Calculated properties

According to r2SCAN+U+rVV10, the O1-nickel dioxide (0001) surface (#164) (spin-unpolarized) has a VBM depth below vacuum of 8.8 eV.

At the r2SCAN+rVV10 level, the (001) surface plane of orthorhombic rubidium perrhenate (RbReO₄) (#62) shows a VBM depth below vacuum of 8.1 eV.

According to r2SCAN+rVV10, the T2-MgAl₂C₂ (0001) surface (#164) has a VBM depth below vacuum of 4.0 eV.

According to r²SCAN, the monoclinic Li₆TlPb₈Cl₂₄ (100) surface (#5) has a VBM depth below vacuum of 7.0 eV.

According to r²SCAN, the (102) surface of ZnBeO2 (I-42d) has a VBM depth below vacuum of 6.6 eV.

At the r²SCAN level, the hexagonal GaAsO₃ (0001) surface (#182) shows a VBM depth below vacuum of 6.2 eV.

At the r2SCAN+rVV10 level, the orthorhombic Rb₅Gd₂Sc₃O₁₀ (011) surface (#63) shows a VBM depth below vacuum of 3.9 eV.

At the r²SCAN level, the cubic Sr₄GeP₄ (110) surface (#218) shows a VBM depth below vacuum of 2.9 eV.